r2SCAN + T-matrix and Boltzmann transport run on 4H-silicon carbide, carbon monovacancy (V_C), 4H polytype, quasicubic carbon site, +2 charge state, defect density 1 × 10²⁰ cm⁻³, without phonon-electron scattering, orientational average (remark: this method missed its lab check on dopants that give free carriers; the defect's scattering is probably a little low; a lower structure may have been missed; this charge state may not be the stable one) finished: lattice thermal conductivity κL at 200 K = 322 W/m·K, lattice thermal conductivity κL at 400 K = 136 W/m·K, lattice thermal conductivity κL at 600 K = 92.5 W/m·K